Computed values

Ni4Au3 [I4/mmm] was studied in r²SCAN, where its unit-cell parameter a equals 2.778 Å, its unit-cell edge length c equals 24.66 Å, its density ρ equals 14.41 g cm⁻³, its average distance from each atom to its closest neighbor equals 2.518 Å and its minimum interatomic distance equals 2.391 Å.

Bi substituting for Sn in BeAg2SnS4 [I-42m] (1 in 4) was studied in r²SCAN, where its unit-cell parameter a equals 5.299 Å, its unit-cell edge length c equals 12.20 Å, its doped-site bond distance d_avg, averaged over the 4 nearest neighbours equals 2.621 Å and its volume change per atom equals 1.278 %.

The point defect Ga_Zn in Hg1 Se2 Zn1 [No. 122] (sublattice concentration 1/8) was studied in r²SCAN, where its unit-cell parameter a equals 5.985 Å, its unit-cell edge length c equals 11.69 Å, its doped-site bond distance d_avg, averaged over the 4 nearest neighbours equals 2.451 Å and its volume change per atom equals 1.288 %.

Within r²SCAN, the point defect Zn_Ga (site 2 of 8) in As3 Ga8 P5 [No. 156] (sublattice concentration 1/24) is found to have a unit-cell parameter a of 3.890 Å, a unit-cell edge length c of 25.78 Å, a doped-site bond distance d_avg, averaged over the 4 nearest neighbours of 2.374 Å and a volume change per atom of -0.172 %.

Within r²SCAN, Cu1 Nb4 Ru1 W2 [No. 166] is found to have a unit-cell parameter a of 4.506 Å and a unit-cell edge length c of 22.13 Å.

Cs2OsCl4Br2 [I4/mmm] was studied in GGA-PBEsol, where its unit-cell parameter a equals 7.357 Å and its unit-cell edge length c equals 9.995 Å.

SiSn [P63mc] was studied in r²SCAN, where its unit-cell parameter a equals 4.236 Å, its unit-cell edge length c equals 6.991 Å, its density ρ equals 4.487 g cm⁻³, its average distance from each atom to its closest neighbor equals 2.600 Å and its closest contact distance among atoms other than hydrogen equals 2.600 Å.

Within r²SCAN, the point defect Hf_Y in La5 Sb8 Y3 [No. 166] (sublattice concentration 1/6) is found to have a unit-cell parameter a of 9.053 Å, a unit-cell edge length c of 22.14 Å, a doped-site bond distance d_avg, averaged over the 6 nearest neighbours of 3.018 Å and a volume change per atom of -1.659 %.

Within r²SCAN, the point defect Te_Se (site 1 of 2) in Pb4 S1 Se3 [No. 65] (sublattice concentration 1/12) is found to have a unit-cell parameter a of 8.698 Å, a cell length b of 12.31 Å, a unit-cell edge length c of 4.350 Å, a doped-site bond distance d_avg, averaged over the 6 nearest neighbours of 3.164 Å and a volume change per atom of 1.167 %.

Within r²SCAN, the point defect Zn_Ga in Ga1 Si1 Te4 [No. 82] (sublattice concentration 1/8) is found to have a unit-cell parameter a of 6.006 Å, a unit-cell edge length c of 10.74 Å, a doped-site bond distance d_avg, averaged over the 4 nearest neighbours of 2.641 Å and a volume change per atom of -0.873 %.

Within r²SCAN, the point defect Te_P in Al4 As3 P1 [No. 38] (sublattice concentration 1/4) is found to have a unit-cell parameter a of 4.028 Å, a cell length b of 7.998 Å, a unit-cell edge length c of 11.26 Å, a doped-site bond distance d_avg, averaged over the 4 nearest neighbours of 2.693 Å and a volume change per atom of 1.874 %.

Within r²SCAN, the point defect Si_C (site 1 of 2) in C3 Nb2 Ta1 [No. 12] (sublattice concentration 1/18) is found to have a unit-cell parameter a of 5.529 Å, a cell length b of 9.585 Å, a unit-cell edge length c of 5.529 Å, a doped-site bond distance d_avg, averaged over the 6 nearest neighbours of 2.418 Å and a volume change per atom of 2.800 %.

Within r²SCAN, the point defect In_Sn (site 1 of 2) in Ru4 Sn6 Y1 [No. 121] (sublattice concentration 1/18) is found to have a unit-cell parameter a of 6.880 Å, a unit-cell edge length c of 9.776 Å, a doped-site bond distance d_avg, averaged over the 4 nearest neighbours of 2.687 Å and a volume change per atom of 0.155 %.

Ag1 B2 S6 Sr2 [No. 12] was studied in r²SCAN (remark: doubtful: two programs disagree under PBEsol), where its unit-cell parameter a equals 11.62 Å.

Within r2SCAN+D3(BJ), the point defect P_S (site 5 of 6) in S3 Te1 V1 W1 [No. 156] (sublattice concentration 1/18) is found to have a unit-cell parameter a of 3.280 Å, a unit-cell edge length c of 25.11 Å, a doped-site bond distance d_avg, averaged over the 3 nearest neighbours of 2.275 Å and a volume change per atom of 0.544 %.

The point defect O_S (next to 5 Ag) in Ag5 Ba2 La1 S6 [No. 12] (sublattice concentration 1/12) was studied in r²SCAN, where its unit-cell parameter a equals 13.93 Å, its cell length b equals 4.239 Å, its unit-cell edge length c equals 11.31 Å and its volume change per atom equals -1.057 %.